First-principles data

We ran LDA on ordered Al$_{0.75}$Ga$_{0.25}$P$_{0.5}$As$_{0.5}$ (Pm) and found that its mean atomic volume is 21.2 Å³ per atom.
We ran optB88-vdW on TlAlPAs (11$\bar{2}$0) (P3m1) (8.2 Å film) and found that its electron affinity χ is 4.36 eV.